Formula	Case	Theory	Remark	Bond distance R(Hf–O) [Å]	Minimum Hf–N bond length [Å]	Longest Hf–N bond [Å]	Length of the shortest bond from hafnium to surface oxygen [Å]	Longest Hf–O bond length to the surface [Å]	Δz above the uppermost heavy atom of the adsorbate-free surface [Å]
amorphous HfO2 with 6.7 OH groups/nm²	Hf atom (in C6H17HfN2O; bonded to O and 2 N, and to 3 O of the surface) of the adsorbed product of the step O-Hf(NEtMe)3* + H2O → O-Hf(NEtMe)2(OH)* + HNEtMe (earlier: Hf(NEtMe)4 binds at O-H and loses NEtMe as HNEtMe), coverage 0.84 per nm²	r²SCAN+rVV10	one small patch, and a learned potential made the glass; the product may have lower forms	1.95	2.04	2.12	2.12	2.39	-0.5